compound; space group; theory; remark; result
Ti2Cr2O7; P-1; HSEsol; -; "largest local moment 2.38 μ_B; J_s 0.00 T; energy gain of the FM state over the most stable alternative spin configuration -22 meV per magnetic atom"
TiMgCuO4; Imma; r2SCAN+U; -; net magnetization 0.00 μ_B/atom
Sc3Ge2SbTe8; C2/m; r2SCAN; without LO-TO splitting; highest Γ-point phonon frequency 230 1/cm
TiSiTe; P4/nmm; r2SCAN+D4; -; net magnetization 0.00 μ_B/atom